When intermetallic AgMo<sub>3</sub> (space group Pm-3m, No. 221) is calculated with DFT-PBE, the Θ<sub>D</sub> (elastic) is 381.4 K.
We ran DFT-r2SCAN on the titanium niobium carbide TiNbC<sub>2</sub> (space group P4/mmm, No. 123) and found that its Θ<sub>D</sub> (elastic) is 873.6 K.
We ran DFT-r2SCAN on the indium gallium antimonide In<sub>2</sub>GaSb<sub>3</sub> (space group P3m1, No. 156) and found that its Θ<sub>D</sub> (elastic) is 219.1 K.
When the cesium mercury arsenide CsHg<sub>4</sub>As<sub>3</sub> (space group P4/mmm, No. 123) is calculated with revPBE, the Θ<sub>D</sub> (elastic) is 107.7 K.
When L12-ordered NiPd<sub>3</sub> is calculated with DFT (LDA), the Θ<sub>D</sub> (elastic) is 348.2 K.
We ran DFT-PBE on MgCu<sub>2</sub>SiS<sub>4</sub> (space group Pmn2<sub>1</sub>, No. 31) and found that its Θ<sub>D</sub> (elastic) is 367.5 K.
When CdZn2S3 (space group P3m1) is calculated with DFT-PBE, the Θ<sub>D</sub> (elastic) is 292.8 K.
When CuPt-ordered AlGaAs<sub>2</sub> is calculated with MACE-MPA-0 (machine-learned potential), the Θ<sub>D</sub> (elastic) is 325.9 K.
When GeSi<sub>9</sub> (space group Imm2, No. 44) is calculated with PET-OMAD-S (machine-learned potential), the Θ<sub>D</sub> (elastic) is 523.2 K.
When Ag2ClI (space group R-3m) is calculated with GFN1-xTB (tight binding), the Θ<sub>D</sub> (elastic) is 161.6 K.
When WSiC<sub>2</sub> (space group P3m1, No. 156) is calculated with DFT-PBE, the Θ<sub>D</sub> (elastic) is 543.3 K.
We ran MACE-MPA-0 (machine-learned potential) on Sn<sub>3</sub>Ge<sub>3</sub>N<sub>8</sub> (space group Imm2, No. 44) and found that its Θ<sub>D</sub> (elastic) is 545.5 K.
We ran DFT (LDA) on omeiite (OsAs2) (space group Pnnm) and found that its Θ<sub>D</sub> (elastic) is 439.2 K.
We ran EAM (force field) on Co (space group Fd-3m, No. 227) and found that its Θ<sub>D</sub> (elastic) is 442.3 K. As measured, Co (phase not stated) has a Debye temperature of 445 K (limit as T approaches 0 K).
We ran r2SCAN+D3(BJ) on wurtzite AlAs and found that its Θ<sub>D</sub> (elastic) is 400.1 K. Measurements on AlAs (sphalerite, F-43m) find a Debye temperature of 417 K.
We ran WC on chalcopyrite MgSiAs<sub>2</sub> and found that its Θ<sub>D</sub> (elastic) is 317.1 K.